First-principles data

Compound, Symmetry, Case, Method, Remark, Result, observed
ferroelectric LiTaO3, R3c, "neutral Li vacancy, 40-atom cell", GGA-PBEsol, -, calculated widest gap near the Fermi level 3.478 eV; calculated gap between filled and empty levels 0.000 eV, undoped LiTaO3 (R3c): band gap = 4.7 eV
potassium tantalum oxide K3TaO8, I-42m, "Ti replacing Ta, substitution level 1/4", optB88-vdW, -, net spin moment of the cell 1 μB; largest spin moment on one atom 0.140 μB, -
tin platinum sulfide SnPt2S6, -, freestanding sheet, r²SCAN, -, electron affinity 4.70 eV, -
B6C3SSe2, -, freestanding sheet, LDA, doubtful: it includes the strain energy of another functional's geometry, energy of mixing from B2CSe and B2CS as such sheets -11.51 meV/atom, -
intermetallic NiAu, C2/m, -, GGA-PBEsol, -, net magnetic moment 0.20 μB per atom, -
ordered Co2Si0.5Ge0.5, P21/m, -, SevenNet-l3i5 (machine-learned potential), -, volume 11.2 Å³ per atom, -
cobalt nickel platinum boride Co4NiPt3B4, Amm2, -, GGA-PBE, -, net magnetic moment 0.38 μB per atom, -
HfZr3O8, Amm2, "N substituting for O (site 1 of 6), 6.25% N", GGA-PBE, -, lattice constant a 3.614 Å; lattice constant b 7.315 Å; lattice constant c 10.47 Å; mean distance from the doped site to its 2 nearest neighbours 2.091 Å; change in volume per atom 0.716 %, -
α-Zr, P63/mmc, "neutral N interstitial, 36-atom cell, from the pure elements", PET-MAD-S 1.6 (machine-learned potential), -, formation energy -4.15 eV, -
ordered NbW0.5Mo0.5S4, Pmm2, "Sb replacing Nb (site 1 of 2), substitution level 1/8", r²SCAN, -, density of states within about 0.4 eV of the Fermi level 0.342 states/eV per atom, -
CaMg2Sb2, -, "(0001) film, about 8 Å thick, with Zn for the outermost Mg", GGA-PBE, -, ionization potential 5.10 eV, -
Hf3N8Si3, Pm, -, PET-OMat-S (machine-learned potential), -, volume 13.6 Å³ per atom, -
tetragonal BLiO2, -, "neutral H interstitial defect, 32 atoms/cell", GGA-PBEsol, -, largest shift of a host atom 0.192 Å, -
γ-GaSe, R3m, "Br replacing Se (site 1 of 2), +2% (0001) epitaxial strain, dopant fraction 1/14", MACE-MPA-0+D3(BJ) (machine-learned potential), -, substitution energy -0.05 eV, -
ordered PbSn0.5Ge0.5S2, Pm, "freestanding sheet, 1L", rev-vdW-DF2, -, formation energy -0.47 eV per atom, -
tin silicide SnSi5, I-4m2, "neutral F interstitial defect, 30 atoms/cell", GGA-PBEsol, -, calculated gap between filled and empty levels 0.000 eV, -
monoclinic HfO2, P21/c, "Si substituting for Hf, 1 in 8", PET-OMat-S (machine-learned potential), -, substitution energy 4.31 eV, -
molybdenum sulfide MoS2, -, freestanding sheet, AM05, -, calculated widest gap near the Fermi level 1.614 eV; calculated gap between filled and empty levels 1.614 eV, -
Ti2SiGe, Pmmm, "Zn substituting for Si, 1 in 8", GGA-PBEsol, -, lattice constant a 3.662 Å; lattice constant b 3.786 Å; lattice constant c 4.274 Å; mean distance from the doped site to its 12 nearest neighbours 2.762 Å; change in volume per atom -0.235 %, -
SSe5Zn6, Cm, -, GLLB-SC, -, calculated band gap 2.25 eV, -
TaWMo2, Cmm2, "(010) surface, 11.4 Å film", PW91, -, work function 4.65 eV, -
hafnium niobium vanadium oxide HfNb2VO8, Pmmm, -, r²SCAN, doubtful: it includes the strain energy of another functional's geometry, energy of mixing from HfV3O8 and HfNb3O8 in the Pmmm structure -67.33 meV/atom, -
zinc-blende BiGa, -, "(110) face, 11.2 Å thin film", MACE-MPA-0 (machine-learned potential), -, surface energy 0.30 J/m², -
CGe4Si14Sn, P1, -, GFN1-xTB (tight binding), -, volume 21.4 Å³ per atom, -
B3 BeTe, -, "(110) face, 7.9 Å thin film", GGA-PBE, -, ionization potential 5.30 eV, -
intermetallic RuRhCoAl3, Amm2, "(010) face, 8.3 Å thin film", r²SCAN, -, surface energy 2.48 J/m², -
wurtzite AlP, P63mc, "(11-20) face, 9.7 Å thin film", SevenNet-0 (machine-learned potential), -, surface energy 0.78 J/m², -
NiO, -, "(001) film, about 10 Å thick, with Cu for the outermost Ni", GGA-PBEsol, -, density of states within about 0.2 eV of the Fermi level 0.646 states/eV per atom; spin polarisation near the Fermi level -4.80 %, -
intermetallic Fe2CoNi3, C2, "(100) face, 4.1 Å thin film", GGA-PBE, -, work function 4.90 eV, -
STe2Zr3, R32, "(10-10) face, 5.5 Å thin film", SevenNet-l3i5 (machine-learned potential), -, surface energy 0.65 J/m², -
vanadium tantalum oxide VTaO4, Pmn21, -, SevenNet-l3i5 (machine-learned potential), -, bulk modulus 167 GPa, -
titanium niobium nitride Ti2NbN3, I4/mmm, -, LDA, -, volume 9.7 Å³ per atom, -